Q: What does DD-RSH-CAM give for interstitial F in WO3 (space group P21/c) (remark: a lower state may be missing; the guest may have taken a host atom's site; this method missed its lab check)?
A: The q_max (stable charge states) is 3 e.

Q: What does PBEsol ΔSCF on r2SCAN+rVV10 geometries give for a surface Ru atom (bonded to 6 Al and 4 Ru, and to N of the adsorbate; 0.1 Å above the adsorbate-free surface's top heavy atom; one of 2 alike) beside intact adsorbed N2H4 on clean RuAl(110) (areal coverage of 1.00 per square nanometer) (remark: its lab check passed, but had no case like this; its calibration, in a metal, may not carry over)?
A: The Ru 3d5/2 BE (vs. EF, one-point calibration to experiment) is 278.89 eV.

Q: What does PBE0-D3(BJ)//ωB97X-D3(BJ) give for NiCl₂ + H₂O → NiH(OH)Cl₂ (gas phase, oxidative addition) (remark: the same calculation in ωB97M-V missed its lab check on transition metals' reaction enthalpies; spin-contaminated; a species has a lower, rearranged form)?
A: The ΔHr(T = 298 K) is 269.1 kJ mol⁻¹.

Q: What does r2SCAN+rVV10 give for a free-standing (111) film of 5 cation layers cut from polar orthorhombic (Pca21) Hf0.5Zr0.5O2 (polar axis c, Hf and Zr in alternate planes, with 3 H2O taken up on each face per 45 Å² cell) (remark: not checked against measurements)?
A: The parent bulk phase energy with the monoclinic (P21/c) bulk set to zero is 38.7 meV per cation.

Q: What does r2SCAN on HSE06 geometries give for Fe on Si's site in β-Si3N4 (space group P63/m) (charge 0, spin 2, about Cs symmetry, nucleus: N with 2 Si at 1.70 to 1.71 Å and 1 Fe at 1.86 Å, 1.86 Å from the atom with the most spin, mean of 2 alike) (remark: the ground state is unsure)?
A: The quadrupolar coupling constant CQ for nitrogen-14 is -0.76 MHz and the atomic spin population (Voronoi partitioning) is 0.168 electrons.

Task: estimate the transition-state theory on ωB97M-V//r2SCAN+rVV10 result for the reaction O-H* + HfCp2Me2 → O-Hf(C5H5)2Me* + CH4 (HfCp2Me2 = bis(cyclopentadienyl)dimethylhafnium) at a full inhibitor layer of bis(dimethylamino)dimethylsilane (bound by SiMe2(NMe2)2 + H* → SiC4H12N* + C2H7N; 1.7 per nm²), less one molecule per cell, on a-HfO₂ with a surface OH coverage of 6.7 per nm² (1.19 nm² supercell, gas pressure 10 Pa) (remark: not checked against measurements; one patch of a glass that a learned potential made; with estimated vibrations).
Answer: activation energy of the reaction from the adsorbed state, from the local Arrhenius slope at 250 °C 1.15 eV, log10[k(250 °C)/s⁻¹] for the adsorbed precursor state reacting -0.3, common logarithm of the rate coefficient for the reverse process (per second) at 250 °C -12.9, Arrhenius activation energy of the gaseous product's desorption step, 250 °C 0.16 eV, log10 k_des (k_des in s⁻¹) for the gaseous product at 250 °C 11.4 and log10 of the fraction of impinging molecules that react at 250 °C -6.6

Task: estimate the r2SCAN + a Boltzmann size-effect model result for cubic Li₂PdIn (space group F4̄3m, #216) ((111) surface orientation, in-plane transport direction orthogonal to [101̄], no grain boundaries, purely diffuse surface scattering) (remark: not checked against measurements; its bulk resistivity comes from a calculation that missed its lab check).
Answer: ρ_film (5 nm, 295 K) 17.2 μΩ·cm, ρ_film (10 nm, 295 K) 12.7 μΩ·cm and ρ_film (20 nm, 295 K) 10.4 μΩ·cm

Task: estimate the transition-state theory on r2SCAN+rVV10 (no better than guessing on published processes) result for the initial uptake of bis(diethylamino)silane after the inhibitor aniline (100 Pa; a full layer wherever it stays) on clean Ru(0001) vs. amorphous SiO₂ with 4.1 OH/nm² (at 10 Pa precursor) (remark: this method missed its lab check on sticking probabilities; first steps on ideal surfaces, not a film's selectivity; one patch of a glass that a learned potential made; the reference surface relaxed to a lower form; the slab has a lower form; this approach missed its lab check on selectivity; uptake on Ru(0001) may be too high).
Answer: log10 of the Ru(0001)/SiO₂ uptake rate ratio at 150 °C 0.3, log10 of the Ru(0001)/SiO₂ uptake rate ratio at 250 °C 1.5 and log10 of the Ru(0001)/SiO₂ uptake rate ratio at 350 °C 2.6

Q: What does DD-PBE0 on HSE06 geometries give for the (Ge_In + Fᵢ) complex in c-indium oxide (charge +1, spin 1/2, on the In site with 6 O at a mean 2.18 Å, about C1 symmetry, nucleus: Ge with 6 O at 1.86 to 2.00 Å, part of the defect, 1.89 Å from the atom with the most spin) (remark: a lower, rearranged state exists; the isotropic part lacks core polarization)?
A: The ⁷³Ge Fermi contact hyperfine interaction is 14.8 MHz and the ⁷³Ge axial hyperfine parameter b (defined by A∥ = a + 2b) is 0.41 MHz.

Q: What does rev-vdW-DF2 give for MoO₂(NH₂)Cl₂* → MoO₂(NH)Cl₂* + H* on the Mo/N-terminated β-Mo₂N(001) surface?
A: The dTS(N-H), breaking bond is 1.40 angstrom, the transition-state imaginary-mode wavenumber with immobile slab atoms, sign dropped is 1313 1/cm, the q_ads(TS), net Bader charge is -1.79 e and the ZPE correction to the forward barrier is -0.21 eV.

Task: estimate the RPBE//r2SCAN+rVV10 result for an inhibitor layer of benzaldehyde (bound by benzaldehyde → C7H5O* + ½ H2) on bare Mo(110) (1.54 nm² cell) (remark: r2SCAN+rVV10 missed its lab check on layers' densities and losses).
Answer: saturation coverage θ_sat (filled until no sites remain or further molecules gain over 2.0 eV less than the first) 2.6 molecules per nm²

Q: What does ωB97M-V//ωB97X-D3(BJ) give for gaseous Mo(OH)2 (name: dihydroxomolybdenum)?
A: The ΔE(quintet → triplet) excluding zero-point energy is 0.27 eV.